Calculations on a Ga atom (bonded to 4 O and 1 H; to 5 O without the defect; 1.77 Å from the defect) at an O vacancy holding two H (charge +2; as one H on metal and a hydroxyl; the missing O was bonded to 1 In and 2 Ga; nearest metals Ga at 1.8 Å, Ga at 2.0 Å, In at 2.6 Å, In at 3.3 Å and In at 3.3 Å) in amorphous In-Ga oxide (In:Ga = 2:1) with LAK on r2SCAN geometries (remark: such values missed their lab check; a learned potential made the glass; includes a lasting rearrangement of the glass) yield a gallium-71 quadrupolar coupling C_Q of 12.4 MHz. With PBEsol, we obtain for the band of the rock of CH3 bonded to Ga (the lower in wavenumber of 2 such; 2 modes per cell) at the reacting site after the step Hf-O-H* + GaMe3 → Hf-O-GaMe2* + CH4 (earlier: HfCl4 binds at O-H and loses Cl as HCl, then H2O replaces the grafted group's Cl with OH, releasing HCl (three times)) on α-cristobalite SiO2(101) with 4.9 single silanols per nm² (1.6 nm² cell) (remark: such values missed their lab check in r2SCAN+rVV10; the product may have lower forms) an intensity-weighted ⟨ν̃_harm⟩ of 670 1/cm. With r2SCAN, we obtain for Mo3Si (trimolybdenum silicide) [Pm-3n] (Cr3Si prototype, [100] tensile loading, all other stresses zero) (remark: past the first instability in r2SCAN) a transverse strain ε_[010] under an applied tensile strain of 35% of -5.5 % and a transverse strain ε_[010] under an applied tensile strain of 37.5% of -5.7 %. Calculations on the reaction GeH3SiH3(g) → GeH2SiH3* + H* (dissociative adsorption) at neighbouring atoms of two dimers in one row (bare Si and bare Si) on otherwise hydrogen-covered silicon (001)-(2×1) surface (periodic surface cell, 2.36 nm²) with transition-state theory on r2SCAN+rVV10 (remark: this method missed its lab check on barriers) yield a base-10 logarithm of the rate constant (s⁻¹) at 800 °C, with the adsorbed state as the initial state of 12.2 and a base-10 logarithm of the rate constant (s⁻¹) at 1000 °C, with the adsorbed state as the initial state of 12.2. With HSE06, we obtain for Y_{Zr} in ZrSiO4 (zirconium silicate) [I41/amd] (charge +1, spin 1, about C1 symmetry, nucleus: Y with 8 O at 2.20 to 2.61 Å, part of the defect, 2.61 Å from the atom with the most spin) (remark: the isotropic part lacks core polarization) a ⁸⁹Y principal hyperfine coupling constant (smallest in magnitude) of 0.53 MHz, a ⁸⁹Y HFC principal value (middle in magnitude) of 1.20 MHz and a ⁸⁹Y principal hyperfine coupling constant (largest in magnitude) of 2.33 MHz. Calculations on the reaction Si-O + HBr → Si-Br + H-O of one molecule with one Si-O bond in amorphous SiO2 with one OH group to six Si (modelled as Si36O75H6) (at the bond with the lowest transition state found) with r2SCAN+rVV10 (remark: barely checked against measurements; the glass is a bond-switching model; probably about 0.2 eV too low, to judge by coupled cluster on molecules; a higher saddle may lie on the way) yield an Ea (from the molecule's lowest state next to the bond) of 1.13 eV. With transition-state theory on RPBE with PBEsol's prefactor, we obtain for a single zinc adatom at an A-type step, with its square microfacet, on Rh(111) (remark: the same calculation in r2SCAN+rVV10 missed its lab check on barriers) a rate constant k(25 °C) per path for descent of the step by hopping of 1.6e+09 s⁻¹, a rate constant k(100 °C) per path for descent of the step by hopping of 6.7e+09 s⁻¹, a rate constant k(250 °C) per path for descent of the step by hopping of 3.4e+10 s⁻¹ and a rate constant k(400 °C) per path for descent of the step by hopping of 8.5e+10 s⁻¹. Calculations on nitrogen vacancy (V_N) in the vicinity of the Si3N4/Si(111) interface (layer: amorphous Si3N4, distance from interface 1: 0.8 Å, bonded atoms: 3 Si) with HSE06 (remark: one site in one model) yield a net magnetic moment (spin only) in charge state -1 of 0.00 μ_B and a closest Si–Si distance across the vacancy at charge -1 of 2.42 Å. With HSE06 ΔSCF on r2SCAN geometries, we obtain for the Si_{Y}-N_{O} complex in C-type yttrium oxide (charge 0, on the Y site with 6 O at 2.25 to 2.33 Å, atom: N with 1 Si at 1.74 Å and 3 Y at 2.43 to 2.48 Å, part of the defect) (remark: such values missed their lab check) a N 1s XPS chemical shift vs. N on the O site (q = -1) of 1.20 eV. With RPBE//rev-vdW-DF2, we obtain for SiH3CH3* → CH3* + SiH3* on Cl-precovered, Si-terminated NbSi2(10-12) (9.1 Cl/nm²) (cell cross-section 1.53 nm^2) (remark: the surface itself rearranges; an adsorbed state may be short-lived; the layer has a lower arrangement that the search missed; the layer rearranges into a lower form than its reference; the search may have missed a lower arrangement of the layer; may include a further rebuilding of the surface; only an estimate, as no saddle converged; the reactant is unbound in this method, so this means little) an activation energy from the adsorbed reactant of 2.10 eV. Calculations on the V_{Al}-Ga_{Al} complex in corundum (alumina) (charge -2, spin 1/2, about C1 symmetry, nucleus: O with 3 Al at 1.77 to 1.85 Å, 2.71 Å from the atom with the most spin) with r2SCAN on HSE06 geometries (remark: in a test radical the isotropic part was over 25% off the all-electron value) yield a ¹⁷O A_iso of -5.80 MHz and a ¹⁷O anisotropic hfi parameter (A∥ − a)/2 of -5.93 MHz. Calculations on the Cu_{i}-S_{O} complex in baddeleyite-type hafnium oxide (ground-state structure at each charge state q) with r2SCAN (remark: not checked against measurements) yield a relaxation volume in charge state +2 with the Fermi level at the valence band maximum of 11.2 Å^3 and a relaxation volume in charge state +2 with the Fermi level at the conduction band minimum of 12.9 Å^3. With r2SCAN, we obtain for interstitial Mg (Mg_{i}) diffusion in TaC (tantalum carbide) [Fm-3m] (remark: not checked against measurements) a 3D migration barrier of 1.68 eV and a highest saddle-point energy along the Mg diffusion path relative to bulk Mg of 11.41 eV. Calculations on the Cu-Cu pair (Cu on Al's site) in Al [Fm-3m] (108-site supercell, 4.86 Å apart, on lattice sites 4.88 Å apart, sharing 2 host neighbours) with PBEsol on rescaled r2SCAN geometries (remark: the same calculation in r2SCAN missed its lab check on indium's pairs in Cu and Ag; may not be converged with the k-mesh) yield a binding energy (positive for attraction) of -0.003 eV. With PBE0-D3(BJ)//ωB97X-D3(BJ), we obtain for the gas-phase abstraction Ir(MeCp)(chd) + Cl → Ir(cyclo[CH2CHCHCHCHCH])(MeCp) + HCl (chd: 1,3-cyclohexadiene) (remark: the same calculation in ωB97M-V missed its lab check on transition metals' reaction enthalpies) a ΔH of reaction at 298 K of -61.9 kJ mol⁻¹. With HSE06 (relaxed in HSE06), we obtain for the F_O defect in a-Ga-Zn-O (Ga/Zn = 1/1) (site-averaged value) (remark: a learned potential made the glass; not checked against measurements; some of its traps are shallow in r2SCAN, and may ionise in a larger cell) a trap depth Ec − Et (−/+) of -0.19 eV. With r2SCAN+rVV10, we obtain for single Ga atom on free-standing monolayer 1H-WSe2 with one Se of the top layer substituted by O (binding site reached from above the sheet) (remark: the spin state depends on the k-mesh) a Hirshfeld spin moment of Ga of 0.00 μ_B and a total magnetization of 1 μ_B. Calculations on an O atom (bonded to 1 Ga at 1.81 Å, 1 In at 2.06 Å and 1 Zn at 2.08 Å; 4.4 Å from the defect's centre; 4.9 Å into the amorphous InGaZnO4 from the interface) at a Ga vacancy with added 2 H (charge +1; 2.0 Å into the amorphous InGaZnO4 from the interface) in a stack of a-Al2O3/a-InGaZnO4 stack with r2SCAN ΔSCF on HSE06 geometries (remark: atoms' shifts narrowly missed their lab check; one small model of the interface; includes a wider rearrangement of the stack) yield a ΔBE (O 1s, same atom, with defect minus without) of 0.20 eV. Calculations on the band of the O-H stretch of OH bonded to two Zn (one mode per cell) at the reacting site after the step O-H* + O-AlMe2* → (O)2AlMe* + CH4 (earlier: AlMe3 monomer binds at O-H and loses Me as CH4) on amorphous InGaZnO4 surface model (OH coverage = 6.9 nm⁻²) (supercell cross-section 1.2 nm²) with rev-vdW-DF2 (remark: one small patch, and a learned potential made the glass; the product may have lower forms) yield a ⟨d⟩ of the stretching bonds of 0.986 Å. Calculations on an O atom (bonded to 3 In and 1 Zn; 3.18 Å from the defect) at an O vacancy holding two H (charge 0; as two H on metals; the missing O was bonded to 3 In; nearest metals In at 1.8 Å, In at 2.3 Å, In at 2.4 Å, In at 3.1 Å and In at 3.3 Å) in indium zinc oxide (amorphous, 5 In per 1 Zn) with HSE06 on r2SCAN geometries (remark: such values missed their lab check; a learned potential made the glass) yield a ¹⁷O quadrupolar coupling constant C_Q of 2.39 MHz. With rev-vdW-DF2, we obtain for atomic I adsorbed on Ru/Si-terminated CsCl-type RuSi(110) precovered with 14.4 Si per nm² (cell cross-section 0.97 nm^2) (remark: the surface itself rearranges) a shortest I–Si bond length between adsorbate and surface of 2.52 Å. Calculations on AlH–acac bond cleavage in AlH(acac)*, leaving AlH* and acac*, on Pt(111) (acac: acetylacetonate) with harmonic transition-state theory on rev-vdW-DF2 (remark: this method missed its lab check on barriers; a pose with a barely broken bond is lower; DFT didn't follow the whole path) yield a log10(kf/s⁻¹) at 200 °C of -0.2, a log10(kf/s⁻¹) at 300 °C of 2.3 and a log10(kf/s⁻¹) at 400 °C of 4.1. Calculations on an O atom (bonded to 4 In; 3.63 Å from the defect) at an O vacancy (charge +2; the missing O was bonded to 3 In; nearest metals In at 2.0 Å, In at 2.1 Å, In at 2.2 Å, In at 3.4 Å and In at 3.6 Å) in amorphous-phase In2O3 with HSE06 on r2SCAN geometries (remark: such values missed their lab check; a learned potential made the glass) yield a ¹⁷O quadrupolar coupling constant C_Q of -1.65 MHz. Calculations on CF2 adsorbed on GaN(10-10), with one F on each top Ga and one H on each top N (coverage 1.01 per nm², reacted: CF3 (with F from the surface, on Ga)) with r2SCAN+rVV10 (remark: not checked against measurements; other products may be lower) yield an E_ads for reactive adsorption from the gas phase (negative if exothermic) of -1.49 eV. With PBEsol (partly with r2SCAN force constants) + T-matrix, we obtain for Fe_{i} in C (carbon) [Fd-3m] (q = +1, spin S = 1/2) (remark: not checked against measurements; leaves out scattering by the defect's spin or reorientation; from a small supercell, whose images affect the defect strongly) a ν_res, lowest resonant scattering frequency of phonons, sharp or broad, from phase shifts of 7.6 THz. With r2SCAN+rVV10, we obtain for rock-salt MgO with 2 Ge for Mg and 2 Mg vacancies in 16 formula units (lowest arrangement found, stress-free, space group P4mm) (remark: not checked against measurements) a normalized projection of the VBM onto O atoms of 0.97, a relative contribution of O orbitals to the CB edge of 0.48, a relative contribution of Ge orbitals to the CB edge of 0.43 and a relative contribution of Mg orbitals to the CB edge of 0.10. With r2SCAN on r2SCAN+rVV10 geometries, we obtain for a slab model of the orthorhombic Pca21 Hf0.5Zr0.5O2 (111) surface (free-standing, 6 cation layers) (polar axis c, Hf and Zr in alternate planes, 1×2 cell, with 2 × (OH⁻ added on the positive face and H⁺ added on the negative face), doped with 1 Si for Hf per 91 Å² cell, dopants in the middle layers) (remark: not checked against measurements) an energy of solution of silicon from α-cristobalite, releasing monoclinic HfO2 of 2.358 eV per Si. With ωB97M-V/C-PCM//B3LYP-D4 with no outer waters, we obtain for the aqueous half-reaction [VO3F]²⁻ + H2O + H⁺ + e⁻ ⇌ [VOF(OH)3]²⁻ (remark: the same calculation in ωB97M-V/SMD missed its lab check) a standard redox potential (vs. SHE) of 0.58 V. Calculations on Cd_{Ga} in monoclinic gallium oxide (q = -1 defects on Ga(oct) sites at 1E20/cm³, excl. free-carrier scattering) with r2SCAN + T-matrix and Boltzmann transport (remark: this method missed its lab check on dopants that give free carriers; the defect's scattering is probably a little low) yield an avg. phonon-defect relaxation rate 1/τ_def (f = 1.5 THz) of 2.1 ns⁻¹, an avg. phonon-defect relaxation rate 1/τ_def (f = 2 THz) of 18 ns⁻¹, an avg. phonon-defect relaxation rate 1/τ_def (f = 3 THz) of 70 ns⁻¹, an avg. phonon-defect relaxation rate 1/τ_def (f = 4 THz) of 74 ns⁻¹ and an avg. phonon-defect relaxation rate 1/τ_def (f = 6 THz) of 63 ns⁻¹. Calculations on the surface reaction CH3N(C)CHCHO_ads → CH3N(C)CHCO_ads + H_ads on single-crystal Co(0001) with RPBE//rev-vdW-DF2 yield an activation energy from the adsorbed reactant of 0.94 eV. With HSE06, we obtain for the F_{i}-B_{Ge} complex in zinc blende Si0.5Ge0.5 (an ordered alloy, charge -1, spin 1/2, about Cs symmetry, nucleus: Si with 4 Ge at 2.35 to 2.40 Å, 2.35 Å from the atom with the most spin) (remark: this charge is never the stable one; probably depends on the cell's size; the isotropic part lacks core polarization) a Fermi-contact hyperfine coupling a for silicon-29 of -55.3 MHz and a silicon-29 dipolar hyperfine coupling constant (A∥ − A_iso)/2 of -1.38 MHz. Calculations on the band of the antisymmetric Hf-N stretch of NH2 bonded to Hf (2 modes per cell) at the reacting site before the step N-H* + N-Hf(NH2)3* → (N)2Hf(NH2)2* + NH3 (earlier: HfCl4 binds at N-H and loses Cl as HCl, then NH3 replaces the grafted group's Cl with NH2, releasing HCl (three times)) on β-Si3N4(0001) with 6.0 NH2/nm² and 6.0 NH/nm² (supercell cross-section 1.5 nm²) with r2SCAN+rVV10 (remark: such values missed their lab check in r2SCAN+rVV10; less sure, as it couples to atoms that were held) yield an intensity-weighted ⟨ν̃_harm⟩ of 515 1/cm.